Computed values

The recoil ejection of H2O from the surface of HBr-modified a-HfO2 (5.0 HBr per nm² added to the bare surface) (kick along the outward normal to the group H2O as a whole, which has 1 O-Hf bond to the surface and whose O lies 3.60 Å below the highest atom, 1.19 nm² cell at 0 K, one trajectory after a recoil of 4.162 eV) was studied in r2SCAN molecular dynamics (remark: may be off, as the trajectory didn't conserve energy well; a learned potential made the glass), where its magnetic moment within the H2O's atomic spheres (at 8.03 fs) equals 0.00 μB, its magnetic moment within the H2O's atomic spheres (at 17.26 fs) equals 0.00 μB, its magnetic moment within the H2O's atomic spheres (at 28.34 fs) equals 0.00 μB, its magnetic moment within the H2O's atomic spheres (at 46.98 fs) equals 0.00 μB, its magnetic moment within the H2O's atomic spheres (at 93.32 fs) equals 0.00 μB and its magnetic moment within the H2O's atomic spheres (at 120.32 fs) equals 0.00 μB.
The recoil ejection of H2O from the surface of α-cristobalite SiO2(101) with 4.9 F per nm², after adding 1.2 HF per nm² (kick along the outward normal to the group H2O as a whole, which has no covalent bonds to the surface and whose O lies 0.46 Å below the highest atom, 1.63 nm² cell at 0 K, one trajectory after a recoil of 0.2623 eV) was studied in r2SCAN molecular dynamics (remark: may be off, as the trajectory didn't conserve energy well), where its magnetic moment within the H2O's atomic spheres (at 31.3 fs) equals 0.00 μB, its magnetic moment within the H2O's atomic spheres (at 62.8 fs) equals 0.00 μB, its magnetic moment within the H2O's atomic spheres (at 97.3 fs) equals 0.00 μB, its magnetic moment within the H2O's atomic spheres (at 133.3 fs) equals 0.00 μB and its magnetic moment within the H2O's atomic spheres (at 169.3 fs) equals 0.00 μB.